Simulation summary

HSE06 gives orthorhombic SrCa3Co2Ag2N2 in Fmmm, orthorhombic a volume of 19 Å³ per atom. PBEsol+D3(BJ) predicts that zincblende beryllium monosulfide ((001) in-plane biaxial strain of -1%) has a mean electron effective mass of 0.35 electron masses. PBEsol gives FrKMnF5 in Pmmm a formation energy of -2.7 eV per atom. LDA predicts that triclinic PdTe2Br6 in P-1, triclinic (P = 8 GPa) has a mean electron effective mass of 0.35 electron masses. r2SCAN predicts that orthorhombic CrBrI2 in Amm2, orthorhombic (remark: not the ground state; doubtful: it includes the strain energy of another functional's geometry) has an energy relative to the Ama2 structure of -1.74 meV/atom. PBEsol gives monoclinic MoAu5 in P2/m, monoclinic ((001) in-plane biaxial strain of +0.8%) a density of states within about 0.4 eV of the Fermi level of 0.783 states/eV per atom, a largest spin moment on one atom of 1.328 μB, an energy relative to the unstrained cell of 0.400 meV/atom and a mean in-plane stress, positive in tension of 0.636 GPa. HSE06 predicts that delafossite LaCuO2 in R-3m (-1.5% biaxial strain in the (11-20) plane) has a calculated band gap of 3.8 eV. rev-vdW-DF2 predicts that InScN2 in P-3m1 has a formation energy of -0.9 eV per atom.